1. antipolar Pbca ZrO<sub>2</sub> (010) slab in vacuum (6 cation layers), indices for (a, b, c) = (10.1, 5.3, 5.1) Å, 5 H<sub>2</sub>O(ads) per 51 Å² on each side: r²SCAN+rVV10 (remark: the same calculation in HSE06 missed its lab check; some molecules are loosely bound and turn easily; sensitive to the arrangement of H; the k-mesh can miss a band edge) ionization energy from the bulk VBM averaged over both surfaces 6.63 eV
2. freestanding HfO<sub>2</sub> membrane with (-101) faces and 8 cation layers, derived from the monoclinic P21/c polymorph, 3 substitutional (NH)_O per 35 Å² of each surface: HSE06 on r²SCAN+rVV10 geometries (remark: this method missed its lab check; sensitive to the arrangement of H; the k-mesh can miss a band edge) ionization energy from the bulk VBM averaged over both surfaces 6.08 eV
3. a free-standing (001) film of 6 cation layers cut from polar orthorhombic (Pca21) Hf0.5Zr0.5O2, polar axis c, Hf and Zr in alternate planes, with 1 × (NH2⁻ added on the positive face and H⁺ added on the negative face) per 26 Å² cell: HSE06 on r²SCAN+rVV10 geometries (remark: this method missed its lab check; sensitive to the arrangement of H; the k-mesh can miss a band edge) ionization energy from the bulk VBM at the positive polar surface 6.22 eV, bulk-based ionization potential (IP) of the negative polar face 7.44 eV